Within r²SCAN, the (001) surface of Li2MnGe in I4/mmm is found to have a surface energy of 0.72 J/m².

The (302) facet of calcium scandate in Pnma was studied in r²SCAN, where its surface energy equals 1.41 J/m².

The (110) facet of GeH₆N₂S₆Zn in I2₁2₁2₁ was studied in r²SCAN, where its surface energy equals 0.15 J/m².

Within r²SCAN, the (001) facet of calcium carbide in P1̄ is found to have a surface energy of 0.74 J/m².

The (011) facet of B₃BaC₂N in Pmma was studied in r²SCAN, where its surface energy equals 0.75 J/m².

Within r²SCAN, the (011) facet of AuCa₂O₆Ru in Imma (remark: may be polar) is found to have a surface energy of 1.19 J/m².

The (0001) facet of AgB₃Zr₂ in P3̄m1 was studied in r²SCAN, where its surface energy equals 0.82 J/m².

Within r²SCAN, the (110) surface of Li4PbO4 in Cmcm is found to have a surface energy of 0.52 J/m².

The (010) surface of Cs2CdSe3 in Cc was studied in r2SCAN+rVV10, where its surface energy equals 0.19 J/m².

Within r²SCAN, the (101̄7) facet of Mn₃Nb₂V in R3̄m is found to have a surface energy of 2.68 J/m².

Within r2SCAN+rVV10, the (010) facet of BC₈Rb in Pm is found to have a surface energy of 0.38 J/m².

Within r²SCAN, the (331) facet of CoFeSb in F4̄3m is found to have a surface energy of 1.44 J/m².

Within r2SCAN+U, the (101̄7) facet of Mn₃O₆W in R3 is found to have a surface energy of 0.93 J/m².

The (100) facet of FeRu in Pm3̄m was studied in r²SCAN, where its surface energy equals 2.76 J/m².

The (111) facet of lanthanum yttrium oxide in Ibca was studied in r²SCAN, where its surface energy equals 0.84 J/m².

The (120) surface of SnGe in Pnnm was studied in r²SCAN, where its surface energy equals 0.82 J/m².